First-principles data

[derived from the RPA on the spins' coupling (on r2SCAN+U's orbitals)] Cr(NH3)4O(OH)·2H2O (space group Cm): ΔE_RPA = E(FM) − E(lowest antiparallel order) = 128 meV per magnetic atom
[derived from the RPA on the spins' coupling (on r2SCAN+U's orbitals)] SrCa3Cr4O8 (space group Pmm2): ΔE_RPA = E(FM) − E(lowest antiparallel order) = 245 meV per magnetic atom
[derived from the RPA on the spins' coupling (on r2SCAN+U's orbitals)] Li2NiMn(PO4)2 (space group P2_1/m): ΔE_RPA = E(FM) − E(lowest antiparallel order) = 10 meV per magnetic atom
[derived from the RPA on the spins' coupling (on r2SCAN+U's orbitals)] Mn(N2H4)(SO4) (space group Pccn) (remark: too small to rank the orders): ΔE_RPA = E(FM) − E(lowest antiparallel order) = 3 meV per magnetic atom
[derived from the RPA on the spins' coupling (on r2SCAN+U's orbitals)] CrVO5 (space group P4/n): ΔE_RPA = E(FM) − E(lowest antiparallel order) = 30 meV per magnetic atom
[derived from the RPA on the spins' coupling (on r2SCAN+U's orbitals)] Fe(OH)Br (space group C2/m): ΔE_RPA = E(FM) − E(lowest antiparallel order) = 4 meV per magnetic atom
[derived from the RPA on the spins' coupling (on r2SCAN+U's orbitals)] ilmenite-type MnGeO3: ΔE_RPA = E(FM) − E(lowest antiparallel order) = 38 meV per magnetic atom
[derived from the RPA on the spins' coupling (on r2SCAN+U's orbitals)] Cr(SO4)F (space group C2/c): ΔE_RPA = E(FM) − E(lowest antiparallel order) = 5 meV per magnetic atom